transition-state theory on optB88-vdW//r2SCAN+rVV10 predicts that the reaction [C6H6N]* + TaCl5 → Cl* + [C6H6N]TaCl4 at a full inhibitor layer of aniline (bound by aniline → C6H6N* + ½ H2; 5.4 per nm²) on clean Cu(111) (1.48 nm² cell, gas at 10 Pa) (remark: not checked against measurements; a lower path may exist; an inhibitor lifts off the surface, over an unknown barrier; from a constrained structure, not a true saddle; the top may be a constrained point on the way into the layer; with estimated vibrations) has a log10 of the forward rate constant from the adsorbed state (s⁻¹) at 400 °C of -35.2.
PBE0-D3(BJ)/SMD//B3LYP-D4 gives the aqueous cleavage of the Si-O bond of Si(OH)2F-OSi(OH)3 (a cluster model of SiO2) by OH⁻ with N(CH3)4⁺ (3 further explicit waters, etchant at 1 mol/L, its parts already together, associative path) (remark: this method missed its lab check) an effective activation Gibbs energy at 25 °C (maximum rise above the lowest preceding minimum, reactants included) of 49.3 kJ/mol and a per-bond log10 TST rate (rate in s⁻¹) for 1 M preassociated etchant at T = 25 °C of 4.2.
r2SCAN+rVV10//rev-vdW-DF2 predicts that SiC/Ir(111) (remark: the same calculation in rev-vdW-DF2 missed its lab check) has a formation energy E_f with respect to gaseous CH4, SiH4 and H2 of 0.41 eV.
LDA on r2SCAN+rVV10 geometries gives a free-standing (110) slab of tetragonal (P42/nmc) HfO2 with 6 cation layers (indexed on a 3.6 × 3.6 × 5.2 Å cell, with 1 × (3 O replaced by 2 N) on each face per 26 Å² cell) (remark: not checked against measurements; it may have no barrier to the lower form; the bare film was held to its symmetry; only metastable) a formation energy from the clean slab per 2 N substituted for 3 O (NH3 consumed, H2O released, negative if exothermic) of 4.659 eV.
rev-vdW-DF2 gives SiHI3(ads) → SiHI2(ads) + I(ads) on Si-terminated CoSi2(111) (remark: not checked against measurements) a Δ_rE for separately adsorbed species of -1.40 eV.
r2SCAN+rVV10 with HSE06 band edges gives Cr on Mo's site in 2H-MoSe2 (space group P63/mmc) (remark: a lower state may be missing; this method missed its lab check) a q_max (stable charge states) of 0.00 e.
rev-vdW-DF2 predicts that the reaction Ru(EtCp)(dmpd)* + O* → Ru(dmpd)* + cyclo[C(CH2CH3)(O)CHCHCHCH]* on Ru(10-15) (dmpd: 2,4-dimethylpentadienyl) (remark: this method puts whole depositions too far uphill) has a Δ_rE for separately adsorbed species of -0.43 eV.
r2SCAN+rVV10//rev-vdW-DF2 predicts that the reaction MoO(OH)* → MoO* + OH* on Si-terminated hexagonal MoSi2(10-11) (remark: this method puts whole depositions too far uphill) has a Δ_rE for separately adsorbed species of 0.24 eV.
GGA-PBEsol gives the band of the symmetric C-H stretch of CH3 bonded to Ge (one mode per cell) at the reacting site after the step SiH3CH3(g) → SiH3* + CH3* (at neighbouring atoms of two dimers in one row (bare Ge and bare Ge)) on Si(001)-(2×1) surface terminated with hydrogen except at the reaction site (2.4 nm² cell) (remark: not checked against measurements; the product may have lower forms; rough, from few k-points) an infrared band strength per cell, summed over the two in-plane axes of 0.3 km/mol.
LDA gives non-polar orthorhombic (Pbcn) HfO2 with Cd on 3.12% of the cation sites and compensating vacancies on 1.56% of the O sites (stress-free, one quasi-random Hf31CdO63 cell) (remark: not checked against measurements) a ΔE relative to the polar Pca2_1 phase of 137.3 meV per formula unit.
r2SCAN+rVV10 on rescaled r2SCAN geometries predicts that N_i in rhodium aluminide (space group #221) (under 1 bar of N2, if no compound forms) (remark: not checked against measurements) has a log₁₀ c_eq (dissolved N atoms per host atom, T = 100 °C) of -43.1, a log₁₀ c_eq (dissolved N atoms per host atom, T = 400 °C) of -25.6 and a log₁₀ c_eq (dissolved N atoms per host atom, T = 800 °C) of -17.4.
r²SCAN predicts that the Si adatom on the Si termination of R-3m-CaSi2(0001) (ideal cut, lowest-energy termination) (remark: not checked against measurements; this ideal face wouldn't be stable in equilibrium) has an effective formation energy (stoichiometric bulk reference, 300 °C) of 0.16 eV.
r2SCAN+rVV10 predicts that polar o-phase ZrO2 with Ge on 6.25% of cation sites, the dopants occupying neighbouring cation planes one after another, perpendicular to the Pca2_1 c axis (stress-free, Zr30Ge2O64 cell, uniform polarization reversal with the polar and spacer layers swapping roles) (remark: not checked against measurements) has an energy barrier for polarization reversal of 7.0 meV per formula unit, a ΔE between final and initial polarization states, E_final − E_initial, with dopants kept on their original sites of -13.6 meV per formula unit and a P_s = ΔP/2 along the c axis of 43.7 μC cm⁻².
r2SCAN+rVV10//rev-vdW-DF2 gives OH/IrAl(110), Al/Ir-terminated surface (1.02 nm² cell) (remark: not checked against measurements; lies above a mixture of thinner and denser layers in rev-vdW-DF2) a ΔE_f per adsorbate at 5.9 nm^-2 vs. H2O(g) and H2(g), mean of -0.71 eV and a ΔE_f per adsorbate at 7.8 nm^-2 vs. H2O(g) and H2(g), mean of -0.74 eV.
HISS predicts that a Si dangling bond (backed by three O) with As in place of the Si near the interface of SiO2 on Si(001) (3.1 Å into the amorphous SiO2 from interface 1) (remark: one site in one model; not checked against measurements) has a passivation reaction energy (negative if exothermic) exchanging atoms with grey As and Si (Fermi level at mid-gap of Si) of 1.80 eV.
transition-state theory on optB88-vdW//r2SCAN+rVV10 (no better than guessing on published processes) gives the initial uptake of bis(cyclopentadienyl)cobalt with no inhibitor on clean W(110) vs. amorphous SiO2 with 4.1 OH/nm² (precursor at 10 Pa) (remark: r2SCAN+rVV10 missed its lab check on sticking probabilities; first steps on ideal surfaces, not a film's selectivity; one patch of a glass that a learned potential made; the slab has a lower form; this approach missed its lab check on selectivity; uptake on W(110) may be too high) an orders of magnitude by which uptake on W(110) is faster than on SiO2 at 150 °C of 7.1, an orders of magnitude by which uptake on W(110) is faster than on SiO2 at 250 °C of 5.6 and an orders of magnitude by which uptake on W(110) is faster than on SiO2 at 350 °C of 4.6.
harmonic transition-state theory on rev-vdW-DF2 gives cyclo[CH(SiCl2)CHCHCHCH]* → C5H5* + SiCl2* on the Si-terminated IrSi(011) surface (b < a < c) (remark: this method missed its lab check on barriers) a log₁₀ of the forward rate constant k_f (s⁻¹) at 200 °C of 2.2, a log₁₀ of the forward rate constant k_f (s⁻¹) at 300 °C of 4.3, a log₁₀ of the forward rate constant k_f (s⁻¹) at 400 °C of 5.7 and a log10 of the reverse rate constant in s⁻¹ at 300 °C, per site at unit coverages of 6.4.
r2SCAN+rVV10//rev-vdW-DF2 gives Al(Me-amd)Cl2(ads) → AlCl2(ads) + Me-amd(ads) on Al3Sc(111) (Al/Sc-terminated) (Me-amd: N,N'-dimethylacetamidinate) (remark: the same calculation in rev-vdW-DF2 missed its lab check; a pose with a barely broken bond is lower) a forward barrier E_a,fwd, referenced to the adsorbed reactant of 0.42 eV.
HSE gives O vacancy near the amorphous HfO2/amorphous InGaZn4O7 interface (0.9 Å into the amorphous InGaZn4O7 from interface 2) (remark: one site in one model; the glass itself may hold the carrier; this method missed its lab check) a Fermi level above the amorphous InGaZn4O7 VBM at which charge states +1 and 0 have equal formation energy of 1.71 eV.
r2SCAN+rVV10 predicts that AlCl3 adsorbed on a full inhibitor layer of (dimethylamino)trimethylsilane (bound by SiMe3(NMe2) → SiC5H14N* + ½ H2; 2.0 per nm²) on clean W(110) (1.48 nm² cell) has a shortest chlorine–tungsten distance, from the molecule to the surface of 2.57 angstrom, a shortest aluminum–carbon distance, from the molecule to an inhibitor of 1.95 angstrom, a precursor Al height relative to the top of the undisturbed layer (highest heavy atom) of -0.8 angstrom and a net QTAIM (Bader) charge of the adsorbed species of -0.06 e.
CCSD(T)//ωB97X-D3(BJ) gives gas-phase negative ion formation via e⁻ + BH2Br → BH2 + Br⁻ (remark: not checked against measurements) a 0 K thermochemical limit for the reaction of 1.26 eV.
RPA@PBEsol//r2SCAN+rVV10 predicts that EtOH adsorbed on bare α-quartz SiO2(0001), closed by siloxane bridges (coverage 0.70 per nm², intact) (remark: not checked against measurements) has an E_ads (negative for stable adsorption) of -0.20 eV.
ωB97M-V//ωB97X-D3(BJ) gives the gas-phase dissociation BMeCl → BMe + Cl (remark: not checked against measurements) a dissociation energy at 0 K of 3.99 eV.
r2SCAN ΔSCF predicts that an In atom (with a share of the trapped electrons; neighbours O at 2.11, 2.12 and 2.13 Å; nearest metal In at 2.68 Å; 2.64 Å from the defect) at an O vacancy holding one H (charge -1; as H on metal; the missing O was bonded to 1 In, 1 Ga and 1 Zn; nearest metals Ga at 1.8 Å, Zn at 1.9 Å, In at 2.6 Å, Ga at 2.8 Å and Ga at 3.4 Å) in a-InGaZnO4 at a low density of 5.53 g/cm³ (remark: not checked against measurements; a learned potential made the glass; metals trap two of the electrons, and in HSE06 such forms are almost never as stable as charge +1; without the cell's charged background, about 0.2 eV higher per unit of positive charge) has an In 3d core-level binding energy shift relative to the In average in the defect-free film of 0.07 eV.
r2SCAN ΔSCF on r2SCAN+rVV10 geometries predicts that a C atom (bonded to 2 H, O and C) of intact adsorbed EtOH on clean NiAl(110) (coverage 1.08 per nm²) (remark: its lab check passed, but had no case like this; the hole is probably overscreened in this small cell) has an E_B(C 1s) (E_F = 0, calibrated to one experimental line) of 287.02 eV.
ωB97X-D3(BJ) predicts that gaseous HfCpH2⁻ (singlet, anion of: (cyclopentadienyl)dihydridohafnium) (remark: a ground state's spin is unsure) has a shortest distance from the central hafnium atom to a ligand carbon atom of 2.311 angstrom, a longest centre–ligand distance r_max(Hf–C) of 2.562 angstrom, a distance from central Hf to ligand H of 1.947 angstrom, a minimum angle between the Hf–Cp and Hf–H axes of 112 degrees, a ∠(Cp–Hf–H)_max of 126 degrees and a H–Hf–H interatomic angle of 122 degrees.
PBE0-D3(BJ)//ωB97X-D3(BJ) gives the gas-phase dissociative ionization e⁻ + TiMeCl → TiMe + Cl⁺ + 2 e⁻ (remark: not checked against measurements) a 0 K thermochemical limit for the reaction of 17.84 eV.
transition-state theory on r2SCAN+rVV10 predicts that the reaction Si-CH3 + H2O → Si-OH + CH4 of one molecule with one Si-CH3 bond in organosilicate glass (SiCOH) with CH3/Si = 1 (Si22C22O33H66 model) (at one 1.83 Å bond picked for a low product, with the attacked Si bonded to 3 O and 1 C, and the leaving C to 3 H and 1 Si at angles of 108°, 111° and 113° to the bond) (remark: not checked against measurements; the glass is a bond-switching model; no tunnelling or back reaction) has a log10 of the frequency factor in s⁻¹ at 900 °C, zero-point term included of 13.2.
DLPNO-CCSD(T)/CBS//B3LYP-D4 plus ωB97M-V/SMD solvation gives the wet-etch step in which aqueous HCl breaks the Al-N bond of [Al(OH)3-NH2]⁻ (model cluster for AlN at high pH) (3 further explicit waters, etchant at 1 mol/L, its parts already together, a path on which the metal first binds the new group) (remark: this method missed its lab check; includes the metal's uptake of water; the metal may hold too few waters) a ΔG_RC relative to isolated reactants (T = 25 °C) of -114.0 kJ/mol, a first transition-state free energy referenced to the reactants at infinite separation (aluminum–chlorine bond formation, 25 °C) of -100.1 kJ/mol, a ΔG(INT) relative to isolated reactants (bond unbroken, new metal-bound group other than H₂O, T = 25 °C) of -110.8 kJ/mol, a Gibbs free energy change ΔG on going from the separated reactants to the second TS (Al–N scission) at 25 °C of -74.0 kJ/mol and a ΔG of the product complex vs. separated reactants (25 °C) of -93.2 kJ/mol.
r2SCAN+rVV10//rev-vdW-DF2 gives SiClN(C(CH3)(NCH(CH3)2))(CH(CH3)2)(ads) on CoSi(100) with Co/Si surface termination (remark: the same calculation in rev-vdW-DF2 missed its lab check; the slab's lower magnetic state isn't used) a ΔE_f (references: CH4(g), NH3(g), SiH4(g), HCl(g), H2(g)) of 4.14 eV.
ωB97M-V/SMD//B3LYP-D4 with no outer waters predicts that aqueous [WO2(C2H4NO2)(OH)(H2O)] (distorted octahedral, singlet, ligand bound by 1 O on N and 1 carbonyl O, protonated at amide N; ligand, in any protonation state: acetohydroxamate) has a q_IAO(W) of 2.04 e, an intrinsic atomic orbital charge on the acetohydroxamate ligand of -0.32 e, an average partial charge on an oxo oxygen atom from intrinsic atomic orbital analysis of -0.72 e, an intrinsic atomic orbital (IAO) charge of the hydroxo ligand of -0.40 e, an IAO fragment charge of coordinated H2O of 0.13 e and a highest IAO charge on any H atom of 0.436 e.
r2SCAN+rVV10 gives polar Pca2₁ ZrO2 with cation-site Y and anion-site F fractions of 12.5% and 6.25% respectively (stress-free, one quasi-random Zr28Y4O60F4 cell, single domain, axis 1 the long one and 3 along the polarization as counted from fluorite) (remark: not checked against measurements) an elastic modulus C11 of 359 GPa, an elastic modulus C22 of 366 GPa, an elastic modulus C33 of 359 GPa, an elastic modulus C23 of 126 GPa, an elastic modulus C13 of 112 GPa and an elastic modulus C12 of 142 GPa.